r2SCAN+rVV10 run on CdZnSe (74.3% Cd) [F-43m, no. 216], random solid solution finished: mean nearest neighbour distances (Cd–Se) = 2.64 Å, mean nearest neighbour distances (Zn–Se) = 2.46 Å
r2SCAN+rVV10 run on CdSn0.633Si0.367P2 [I-42d, no. 122], random solid solution finished: mean nearest neighbour distances (Sn–P) = 2.50 Å, mean nearest neighbour distances (Si–P) = 2.27 Å
r2SCAN run on Mo0.238V0.762Si2 [P6222, no. 180], random solid solution finished: mean nearest neighbour distances (Mo–Si) = 2.61 Å, mean nearest neighbour distances (V–Si) = 2.57 Å
r2SCAN run on Ti0.875Hf0.125O2 [Pbca], random alloy finished: mean nearest neighbour distances (Ti–O) = 1.97 Å, mean nearest neighbour distances (Hf–O) = 2.06 Å
r2SCAN+rVV10 run on Pt(Se0.8855S0.1145)2 [P-3m1, no. 164], random solid solution finished: mean nearest neighbour distances (Pt–Se) = 2.51 Å, mean nearest neighbour distances (Pt–S) = 2.41 Å
r2SCAN run on Sc0.233Y0.767Se [Fm-3m, no. 225], random solid solution finished: mean nearest neighbour distances (Sc–Se) = 2.80 Å, mean nearest neighbour distances (Y–Se) = 2.87 Å
r2SCAN run on Zn0.25Mg0.75GeO3 [R-3, no. 148], random solid solution finished: mean nearest neighbour distances (Zn–O) = 2.14 Å, mean nearest neighbour distances (Mg–O) = 2.10 Å
r2SCAN run on Hf0.5Sc0.5B2 [P6/mmm], random alloy finished: mean nearest neighbour distances (Hf–B) = 2.52 Å, mean nearest neighbour distances (Sc–B) = 2.52 Å
r2SCAN run on Cu2Zn0.917Mg0.083SiSe4 [Pmn21], random alloy finished: mean nearest neighbour distances (Zn–Se) = 2.48 Å, mean nearest neighbour distances (Mg–Se) = 2.57 Å
r2SCAN run on YPd0.238Ni0.762Al [P-62m, no. 189], random solid solution finished: mean nearest neighbour distances (Y–Pd) = 2.94 Å, mean nearest neighbour distances (Y–Ni) = 2.87 Å, mean nearest neighbour distances (Pd–Al) = 2.68 Å, mean nearest neighbour distances (Ni–Al) = 2.64 Å
r2SCAN run on W0.25Fe0.75 [Im-3m, no. 229], random solid solution finished: mean nearest neighbour distances (W–W) = 2.62 Å, mean nearest neighbour distances (W–Fe) = 2.56 Å, mean nearest neighbour distances (Fe–Fe) = 2.53 Å
r2SCAN run on Cu0.5Ag0.5GaSe2 [I-42d, no. 122], random solid solution finished: mean nearest neighbour distances (Cu–Se) = 2.43 Å, mean nearest neighbour distances (Ag–Se) = 2.62 Å
r2SCAN run on CuAl0.5Ga0.5S2 [I-42d], random alloy finished: mean nearest neighbour distances (Al–S) = 2.27 Å, mean nearest neighbour distances (Ga–S) = 2.29 Å
r2SCAN run on Lu0.625Sc0.375VO4 [I41/amd, no. 141], random solid solution finished: mean nearest neighbour distances (Lu–O) = 2.32 Å, mean nearest neighbour distances (Sc–O) = 2.26 Å
r2SCAN run on Mn0.5Zn0.5Ni [Pm-3m, no. 221], random solid solution finished: mean nearest neighbour distances (Mn–Ni) = 2.50 Å, mean nearest neighbour distances (Zn–Ni) = 2.49 Å
r2SCAN+rVV10 run on Pb0.875Ni0.125S [Fm-3m, no. 225], random solid solution finished: mean nearest neighbour distances (Pb–S) = 2.98 Å, mean nearest neighbour distances (Ni–S) = 2.80 Å